Computed values

| Compound | Space group | System | Theory | Hf-C bond length (most elongated bond of this type) under a shear strain of 17.5% [Å] |
|---|---|---|---|---|
| HfC (hafnium(IV) carbide) | Fm-3m | in shear on (111) along [11-2], other stresses relaxed | r2SCAN | 2.442 |